compound; system; method; remark; net s spin on the atom (in its PAW sphere) [electrons]; net p spin on the atom (in its PAW sphere) [electrons]; net d spin on the atom (in its PAW sphere) [electrons]
non-crystalline InGaZnO4 formed by cooling at 3 kelvin per picosecond; "Ga atom (neighbours O at 1.83, 1.85 and 1.90 Å; nearest metal Ga at 3.12 Å; 1.83 Å from the defect) with the most spin in its sphere at an O vacancy (charge +1; the missing O was bonded to 1 Ga and 3 Zn; nearest metals Ga at 1.8 Å, Zn at 2.1 Å, Zn at 2.9 Å, Zn at 3.1 Å and Ga at 3.3 Å)"; r2SCAN; "a learned potential made the glass; it may ionize in a larger cell; this form is never the stable one in HSE06"; 0.115; 0.115; 0.000